First-principles data

(100) Ga5AsSb4 surface in I-4, t_film = 4.8 Å / DFT (PBEsol) / mean distance to the nearest neighbour: 2.654 Å / distance between the film's outermost nuclei: 4.151 Å / shortest distance between two atoms: 2.465 Å
(0001) Mg2CaSb2 surface in P-3m1, t_film = 15.2 Å / DFT (PBE) / mean distance to the nearest neighbour: 2.911 Å / distance between the film's outermost nuclei: 12.69 Å / shortest distance between two atoms: 2.773 Å
argutite (germanium dioxide), (001) face, t_film = 5.8 Å / DFT (PBE) / mean distance to the nearest neighbour: 1.810 Å / distance between the film's outermost nuclei: 6.315 Å / shortest distance between two atoms: 1.810 Å
(100) HgAg2SiTe4 surface in I-42m, t_film = 12.4 Å / DFT-LDA / mean distance to the nearest neighbour: 2.582 Å / distance between the film's outermost nuclei: 12.61 Å / shortest distance between two atoms: 2.448 Å
(001) AlPt2Mg surface in P2_1, t_film = 10.0 Å / r2SCAN meta-GGA / mean distance to the nearest neighbour: 2.556 Å / distance between the film's outermost nuclei: 8.605 Å / shortest distance between two atoms: 2.462 Å
ReMo2S5Se in Cm, two-dimensional structure, 2-layer-thick film / PBE+D3(BJ) / mean distance to the nearest neighbour: 2.408 Å / height between the outermost atoms: 9.464 Å / mean spacing of the layers: 6.102 Å
Ga2PSb in Pmn21, (100) surface, 4.1 Å film / DFT (PBE) / mean distance to the nearest neighbour: 2.399 Å / distance between the film's outermost nuclei: 2.961 Å / shortest distance between two atoms: 2.314 Å
(11-20) WNb2CN2 surface in P3m1, t_film = 7.4 Å / DFT (PBE) / mean distance to the nearest neighbour: 2.126 Å / distance between the film's outermost nuclei: 5.827 Å / shortest distance between two atoms: 2.018 Å
(110) VLiF4 surface in I4_1/a, t_film = 3.4 Å / DFT (PBEsol) / mean distance to the nearest neighbour: 1.860 Å / distance between the film's outermost nuclei: 2.276 Å / shortest distance between two atoms: 1.793 Å
(010) NbTiHfN3 surface in Imm2, t_film = 6.5 Å / DFT (PBEsol) / mean distance to the nearest neighbour: 2.103 Å / distance between the film's outermost nuclei: 4.579 Å / shortest distance between two atoms: 2.001 Å
(001) PdSbSe surface in P2_13, t_film = 12.6 Å / DFT (PBEsol) / mean distance to the nearest neighbour: 2.578 Å / distance between the film's outermost nuclei: 11.02 Å / shortest distance between two atoms: 2.533 Å
(010) Al2CuMg surface in Cmcm, t_film = 9.2 Å / DFT (PBEsol) / mean distance to the nearest neighbour: 2.535 Å / distance between the film's outermost nuclei: 7.863 Å / shortest distance between two atoms: 2.475 Å
MoRuP in P-62m, (10-10) surface, 15.7 Å film / DFT (PBE) / mean distance to the nearest neighbour: 2.353 Å / distance between the film's outermost nuclei: 14.26 Å / shortest distance between two atoms: 2.241 Å
SrN2 (strontium diazenide) in I4/mmm, (001) face, t_film = 12.6 Å / DFT (PBE) / mean distance to the nearest neighbour: 1.657 Å / distance between the film's outermost nuclei: 10.64 Å / shortest distance between two atoms: 1.255 Å
MoN (molybdenum mononitride) in P6_3/mmc, (10-10) face, t_film = 4.9 Å / DFT (PBEsol) / mean distance to the nearest neighbour: 2.070 Å / distance between the film's outermost nuclei: 3.792 Å / shortest distance between two atoms: 2.065 Å
(11-20) PdCo2 surface in P-3m1, t_film = 5.1 Å / DFT-LDA / mean distance to the nearest neighbour: 2.354 Å / distance between the film's outermost nuclei: 4.071 Å / shortest distance between two atoms: 2.272 Å
WMo2 in Fmmm, (010) surface, 8.9 Å film / DFT (PBEsol) / mean distance to the nearest neighbour: 2.657 Å / distance between the film's outermost nuclei: 6.538 Å / shortest distance between two atoms: 2.653 Å
WMoTe4 in Pmn21, sheet, 2 layers / PBE+D3(BJ) / mean distance to the nearest neighbour: 2.734 Å / height between the outermost atoms: 10.95 Å / mean spacing of the layers: 6.801 Å
(111) L12-ordered PdFe3 surface, t_film = 8.5 Å / DFT (PBEsol) / mean distance to the nearest neighbour: 2.540 Å / distance between the film's outermost nuclei: 6.402 Å / shortest distance between two atoms: 2.516 Å
(11-20) WC-type molybdenum phosphide surface, t_film = 8.0 Å / DFT (PBEsol) / mean distance to the nearest neighbour: 2.398 Å / distance between the film's outermost nuclei: 6.654 Å / shortest distance between two atoms: 2.366 Å
In3AsSb2 in P3m1, (11-20) surface, 6.8 Å film / DFT (PBEsol) / mean distance to the nearest neighbour: 2.730 Å / distance between the film's outermost nuclei: 5.209 Å / shortest distance between two atoms: 2.618 Å
(100) NbTaN2 surface in Imm2, t_film = 4.4 Å / DFT (PBE) / mean distance to the nearest neighbour: 2.110 Å / distance between the film's outermost nuclei: 2.821 Å / shortest distance between two atoms: 2.049 Å
PtSnSSe3 in Pm, two-dimensional structure, 2-layer-thick film / rev-vdW-DF2 / mean distance to the nearest neighbour: 2.514 Å / height between the outermost atoms: 8.590 Å / mean spacing of the layers: 5.548 Å
(100) Ba2Sb surface in I4/mmm, t_film = 5.3 Å / DFT (PBE) / mean distance to the nearest neighbour: 3.483 Å / distance between the film's outermost nuclei: 4.979 Å / shortest distance between two atoms: 3.435 Å